First-principles data

PuAl₄ intermetallic (Imma), (100) surface plane, 4.4 Å film | PBEsol (remark: not the ground state) | theoretical band gap Eg 0.0 eV
lithium radium iron fluoride LiRaFeF₆ (P312), (112̄0) surface plane, 10.6 Å film | r²SCAN | theoretical band gap Eg 2.6 eV
ordered Mg₀.₅Zn₀.₂₅Cd₀.₂₅Te₀.₁₂₅S₀.₁₂₅Se₀.₇₅ (Cm) | PBEsol0 | theoretical band gap Eg 2.6 eV
PtCuAl4 (C2/m), (100) surface, 13.4 Å film | HSEsol | theoretical band gap Eg 0.0 eV
ZrPd₂Cu intermetallic (Pmmn), (100) surface plane, 4.6 Å film | PBEsol | theoretical band gap Eg 0.0 eV
titanium vanadium selenide TiV₂Se₆ (C2/m), two-dimensional (2D) nanosheet, 1 layer | HSE06+D3(BJ) | theoretical band gap Eg 0.0 eV
Al₆N₅As (P31m) | HSE06 | theoretical band gap Eg 4.0 eV
Hf₂N₂O (I4/mmm) | PBEsol0 | theoretical band gap Eg 3.6 eV
Na₅HCl₃F (Cm) | HSE06 | theoretical band gap Eg 5.2 eV
ScGaAl2N4 (Pm) | GW (G0W0 from PBEsol) | theoretical band gap Eg 4.3 eV
zinc-blende LiCl, (110) surface plane, 3.8 Å film | HSE06 | theoretical band gap Eg 7.3 eV [observed: bulk LiCl (rock-salt, Fm-3m): band gap 9.5 eV (approximate)]
iridium magnesium cadmium silicide Ir₄MgCd₂Si (Amm2) | LDA | theoretical band gap Eg 0.0 eV